{"formula": "(100)-oriented tetragonal Li2ScInO4 surface", "sg": "I-4m2", "case": "8.5 Å film", "xc": "r2SCAN", "surface energy [J/m²]": 1.0}